{"formula": "orthorhombic Fe₄EuCaSi₄", "sg": "Cmmm", "xc": "HSE06", "remark": "doubtful", "elastic Debye temperature [K]": 440.8}
{"formula": "BeZn3SeTe3", "sg": "Cm", "xc": "HISS", "elastic Debye temperature [K]": 266.6}